crystal & space group & functional & mean atomic volume at room temperature (r²SCAN, lattice vibrations included) [Å³ per atom] \\
\hline
Hf$_{6}$C$_{2}$N$_{5}$ & C2/m, #12 & r2SCAN, at 300 K with vibrations & 11.85 \\